Computed values

We ran r²SCAN on Ir4Sb4Te3S in R3 and found that its cell volume per atom is 21.5 A^3/atom.
When the (010) surface of CaLaO4 in Cm (6.0 Å film) is calculated with AM05 (remark: doubtful: it includes the strain energy of another functional's geometry), the specific surface energy is 0.81 J/m².
When the neutral O vacancy (next to 1 U) in a sheet of UB2O6 (uranyl metaborate) (27-atom cell) is calculated with PBEsol+SOC (remark: doubtful: the moment doesn't fit the electron count, so bands are partly filled on this k-mesh), the M_tot per cell is 1.411 μB, the maximum spin magnetic moment on a single atom is 1.165 μB and the maximum magnitude of the site-projected orbital moment is 1.375 μB.
When the neutral N vacancy (site 2 of 2) in Zr5C2N3 in I4/mmm (50-atom cell, from the pure elements) is calculated with GGA-PBEsol (remark: doubtful), the formation energy E_f is 3.31 eV.